compound & space group & case & theory & remark & result \\
\hline
Zr$_{2}$CoNiPb$_{2}$ & P$\bar{4}$m2, tetragonal & - & MACE-MPA-0 (machine-learned potential) & - & shear modulus (Hill average) 52.69 GPa; Young's modulus (Hill average) 138.3 GPa; elastic constant C11 195.5 GPa; elastic constant C12 91.84 GPa; elastic constant C13 85.59 GPa; elastic constant C33 190.7 GPa \\
LaAu4Al3 & P4/mmm & on the lattice of LaAu4Ga3 & HISS & doubtful: the k-mesh, or the interpolation on it, may be too coarse & shear modulus (Hill average) 33.05 GPa; Young's modulus (Hill average) 89.44 GPa; elastic constant C44 26.94 GPa \\